Calculated properties

When Bi2MgO6 (P42/mnm) (temperature: 300, grain: 50) is calculated with Boltzmann equation in PET-MAD, on a structure that the potential relaxed and DFT didn't, the coherence (tunnelling) conductivity normalised to total κL at 300 K (BTE, MLIP force constants) is 1.83 %, the 4ph share of the total scattering rate of heat-carrying phonons at 300 K (phonon BTE with an ML potential) is 6.0 %, the mean free path above which phonons carry half of the heat at 300 K (Boltzmann transport, machine-learned potential) is 82.0 nm, the κ_lat (a axis, 300 K, MLIP-BTE) is 13.66 W/(m·K), the BTE-calculated LTC along the b axis at 300 K using a machine-learning force field (MLFF) is 13.66 W/(m·K) and the lattice thermal conductivity along [001] at 300 K obtained by solving the BTE with MLIP force constants is 12.24 W/(m·K). We ran Boltzmann equation in PET-OMat, on a structure that the potential relaxed and DFT didn't on Cu₃WO₆ (Pa-3) (temperature: 300) and found that its coherence (tunnelling) conductivity normalised to total κL at 300 K (BTE, MLIP force constants) is 28.34 %, its 4ph share of the total scattering rate of heat-carrying phonons at 300 K (phonon BTE with an ML potential) is 11.4 %, its mean free path above which phonons carry half of the heat at 300 K (Boltzmann transport, machine-learned potential) is 44.6 nm, its κ_lat (a axis, 300 K, MLIP-BTE) is 1.57 W/(m·K), its BTE-calculated LTC along the b axis at 300 K using a machine-learning force field (MLFF) is 1.57 W/(m·K) and its lattice thermal conductivity along [001] at 300 K obtained by solving the BTE with MLIP force constants is 1.57 W/(m·K). We ran Boltzmann equation in PET-OMat, on a structure that the potential relaxed and DFT didn't on CaNi₄O₈ (R-3m) (temperature: 300) and found that its coherence (tunnelling) conductivity normalised to total κL at 300 K (BTE, MLIP force constants) is 4.39 %, its 4ph share of the total scattering rate of heat-carrying phonons at 300 K (phonon BTE with an ML potential) is 2.3 %, its mean free path above which phonons carry half of the heat at 300 K (Boltzmann transport, machine-learned potential) is 23.5 nm, its κ_lat (a axis, 300 K, MLIP-BTE) is 11.88 W/(m·K), its BTE-calculated LTC along the b axis at 300 K using a machine-learning force field (MLFF) is 11.88 W/(m·K) and its lattice thermal conductivity along [001] at 300 K obtained by solving the BTE with MLIP force constants is 4.72 W/(m·K). When ZnNi17Se2O24 (R-3m) (temperature: 300) is calculated with Boltzmann equation in PET-OMat, on a structure that the potential relaxed and DFT didn't, the coherence (tunnelling) conductivity normalised to total κL at 300 K (BTE, MLIP force constants) is 7.97 %, the 4ph share of the total scattering rate of heat-carrying phonons at 300 K (phonon BTE with an ML potential) is 2.6 %, the mean free path above which phonons carry half of the heat at 300 K (Boltzmann transport, machine-learned potential) is 52.5 nm, the κ_lat (a axis, 300 K, MLIP-BTE) is 6.98 W/(m·K), the BTE-calculated LTC along the b axis at 300 K using a machine-learning force field (MLFF) is 6.98 W/(m·K) and the lattice thermal conductivity along [001] at 300 K obtained by solving the BTE with MLIP force constants is 3.61 W/(m·K). When ordered Sn₀.₅Ge₀.₅O₂ (Cmmm) (temperature: 300) is calculated with Boltzmann equation in PET-MAD, on a structure that the potential relaxed and DFT didn't, the coherence (tunnelling) conductivity normalised to total κL at 300 K (BTE, MLIP force constants) is 0.72 %, the 4ph share of the total scattering rate of heat-carrying phonons at 300 K (phonon BTE with an ML potential) is 4.2 %, the mean free path above which phonons carry half of the heat at 300 K (Boltzmann transport, machine-learned potential) is 64.1 nm, the κ_lat (a axis, 300 K, MLIP-BTE) is 35.37 W/(m·K), the BTE-calculated LTC along the b axis at 300 K using a machine-learning force field (MLFF) is 23.27 W/(m·K) and the lattice thermal conductivity along [001] at 300 K obtained by solving the BTE with MLIP force constants is 36.55 W/(m·K). When ZnSb2O6 (P42/mnm) (temperature: 300) is calculated with Boltzmann equation in PET-MAD, on a structure that the potential relaxed and DFT didn't, the coherence (tunnelling) conductivity normalised to total κL at 300 K (BTE, MLIP force constants) is 2.06 %, the 4ph share of the total scattering rate of heat-carrying phonons at 300 K (phonon BTE with an ML potential) is 5.7 %, the mean free path above which phonons carry half of the heat at 300 K (Boltzmann transport, machine-learned potential) is 55.6 nm, the κ_lat (a axis, 300 K, MLIP-BTE) is 18.17 W/(m·K), the BTE-calculated LTC along the b axis at 300 K using a machine-learning force field (MLFF) is 18.17 W/(m·K) and the lattice thermal conductivity along [001] at 300 K obtained by solving the BTE with MLIP force constants is 18.05 W/(m·K). We ran Boltzmann equation in PET-MAD, on a structure that the potential relaxed and DFT didn't on La2Si2O7 (P21/c) (temperature: 300) and found that its coherence (tunnelling) conductivity normalised to total κL at 300 K (BTE, MLIP force constants) is 40.89 %, its 4ph share of the total scattering rate of heat-carrying phonons at 300 K (phonon BTE with an ML potential) is 12.4 %, its mean free path above which phonons carry half of the heat at 300 K (Boltzmann transport, machine-learned potential) is 5.4 nm, its κ_lat (a axis, 300 K, MLIP-BTE) is 0.94 W/(m·K), its BTE-calculated LTC along the b axis at 300 K using a machine-learning force field (MLFF) is 1.06 W/(m·K) and its lattice thermal conductivity along [001] at 300 K obtained by solving the BTE with MLIP force constants is 1.29 W/(m·K). We ran Boltzmann equation in PET-MAD, on a structure that the potential relaxed and DFT didn't on GaAl3N4 (P3m1) (temperature: 300, grain: 20) and found that its coherence (tunnelling) conductivity normalised to total κL at 300 K (BTE, MLIP force constants) is 0.00 %, its 4ph share of the total scattering rate of heat-carrying phonons at 300 K (phonon BTE with an ML potential) is 2.0 %, its mean free path above which phonons carry half of the heat at 300 K (Boltzmann transport, machine-learned potential) is 266.3 nm, its κ_lat (a axis, 300 K, MLIP-BTE) is 173.95 W/(m·K), its BTE-calculated LTC along the b axis at 300 K using a machine-learning force field (MLFF) is 173.95 W/(m·K) and its lattice thermal conductivity along [001] at 300 K obtained by solving the BTE with MLIP force constants is 80.39 W/(m·K).